Simulation summary

* 4-atom Pd cluster on CH3-terminated Si(111), with one CH3 per top-layer Si atom, lowest-energy structure found, unreacted with the surface: HSE06+D3(BJ)//r2SCAN+rVV10 (remark: the same calculation in r2SCAN+rVV10 missed its lab check; an atom lies within the surface; the lowest form lies wholly beneath the top layer; rests on an intact structure that is metastable against reacting with the surface; the flat form isn't level) E_2 + E_2 − EN (adsorbed clusters, N the total number of atoms) 0.90 eV
* Mn_4 cluster on the clean InP(110) surface, lowest-energy structure found, unreacted with the surface: GGA-PBEsol (remark: the same calculation in r2SCAN+rVV10 missed its lab check; an atom lies within the surface; includes a change of depth between the clusters; rests on an intact structure that is metastable against reacting with the surface; its magnetic state differs between methods) E_2 + E_2 − EN (adsorbed clusters, N the total number of atoms) 1.92 eV